Simulation summary

Ca2TiSiO6 (P4/mmm), +0.5% [110] uniaxial strain by PBEsol → average transverse strain -0.112 %
BiSb3Se2Te4 (R3m), (0001) in-plane biaxial strain of -3% by PBE+D3(BJ) → total energy per atom referenced to zero strain 13.96 meV/atom, ⟨σ_∥⟩ (tension positive) -2.515 GPa
MnFeAlAs (P2_1) by WC (remark: doubtful: it includes the strain energy of another functional's geometry) → E_f -0.20 eV atom⁻¹
beta-quartz silicon(IV) oxide, (11-20) in-plane biaxial strain of +1.5% by non-SCC DFTB (tight binding) → total energy per atom referenced to zero strain 3.969 meV/atom, ⟨σ_∥⟩ (tension positive) 3.265 GPa